Computed values

[AM05] PbSi2C3 (space group P63mc), point defect V(C)× (next to 4 Si), 36-atom cell, from the pure elements (remark: doubtful: it includes the strain energy of another functional's geometry): ΔEf = 3.2 eV
[MACE-MPA-0 (machine-learned potential)] ordered In0.5Ga0.5N (space group P-4m2), point defect V(In)×, 32-atom cell, from the pure elements: ΔEf = 5.0 eV
[PBE+D3(BJ)] HfTiSe4 (space group P-3m1), neutral H interstitial, 24-atom cell, from the pure elements: ΔEf = 0.6 eV
[SevenNet-l3i5 (machine-learned potential)] ordered AlP0.4As0.6 (space group R3m), point defect Li(i)×, 40-atom cell, from the pure elements: ΔEf = -0.2 eV
[SevenNet-0 (machine-learned potential)] VWSe2Te2 (space group P-6m2), point defect Se(i)×, 24-atom cell, from the pure elements (remark: doubtful: it includes the strain energy of another functional's geometry): ΔEf = 1.3 eV
[PET-MAD-S 1.6 (machine-learned potential)] lautite (CuAsS) (space group Pnma), neutral As interstitial, 24-atom cell, from the pure elements: ΔEf = 2.5 eV
[DFT-PBEsol] AlIn2PAs2 (space group Cm), point defect As(In)×, 30-atom cell, from the pure elements (remark: doubtful): ΔEf = 1.6 eV
[PET-OMat-S (machine-learned potential)] YMg (space group P-6m2), point defect C(i)×, 24-atom cell, Mg-rich (remark: doubtful: the cells may differ in a second way, such as a distortion that only some of them made, so their differences needn't come from the stated change): ΔEf = -0.7 eV
[DFT (LDA)] Zr2Hf4C3N3 (space group Cm), point defect V(Hf)× (next to 3 C and 3 N), 24-atom cell, from the pure elements (remark: doubtful: it includes the strain energy of another functional's geometry): ΔEf = 6.6 eV
[PET-OMat-S (machine-learned potential)] ordered MoS0.5Se1.5 (space group P3m1), point defect S(Se)× (site 1 of 3), 24-atom cell, from the pure elements (remark: doubtful: it includes the strain energy of another functional's geometry): ΔEf = -0.4 eV
[PET-OMAD-S (machine-learned potential)] W4Nb (space group I4/mmm), point defect W(Nb)×, 25-atom cell, Nb-rich: ΔEf = 0.1 eV
[DFT-r2SCAN] SnGe2 (space group P3m1), neutral Ge-on-Sn antisite (site 2 of 2), 24-atom cell, Sn-rich: ΔEf = -0.1 eV
[DFT-r2SCAN] ordered Hf0.125Ti0.875Si (space group Fmmm), point defect V(Si)× (site 2 of 2), 32-atom cell, from the pure elements (remark: doubtful): ΔEf = 1.8 eV
[rVV10] ordered MoSSe0.5Te0.5 (space group P3m1), point defect V(Mo)× (site 4 of 4), 36-atom cell, from the pure elements: ΔEf = 4.8 eV
[SevenNet-0 (machine-learned potential)] In3AsSb2 (space group P3m1), point defect In(As)×, 24-atom cell, from the pure elements: ΔEf = 1.0 eV
[DFT (LDA)] GaAlN2 (space group P3m1), neutral H interstitial, 36-atom cell, from the pure elements (remark: doubtful: it includes the strain energy of another functional's geometry): ΔEf = 2.8 eV
[DFT-PBEsol] SrBa2P2O8 (space group R-3m), point defect Sr(Ba)×, 26-atom cell, from the pure elements: ΔEf = 0.1 eV
[PBEsol+D3] ordered GaAs0.8Sb0.2 (space group Cm), point defect F(i)×, 30-atom cell, from the pure elements (remark: doubtful: it includes the strain energy of another functional's geometry): ΔEf = -2.2 eV
[PET-OMAD-S (machine-learned potential)] AlGaNP (space group Pmm2), point defect V(Al)×, 32-atom cell, from the pure elements: ΔEf = 3.7 eV
[DFT-r2SCAN] ZrTi3O8 (space group P2), neutral Ti interstitial, 24-atom cell, from the pure elements (remark: doubtful): ΔEf = 0.2 eV
[DFT-PBEsol] Mo2WSi6 (space group C222), point defect V(W)×, 36-atom cell, from the pure elements: ΔEf = 2.7 eV
[DFT-PBE] ordered Hf0.5Zr0.5SiO4 (space group I-4), point defect Hf(Si)× (site 1 of 2), 24-atom cell, from the pure elements: ΔEf = -1.2 eV
[DFT-PBE] Ga3AsSb2 (space group Cm), point defect V(Ga)× (next to 1 As and 3 Sb), 30-atom cell, from the pure elements (remark: doubtful): ΔEf = 2.2 eV
[PBE+D4] Cd2Hg2Se3Te (space group Pm), neutral Te vacancy, 32-atom cell, from the pure elements (remark: doubtful: it includes the strain energy of another functional's geometry): ΔEf = 0.9 eV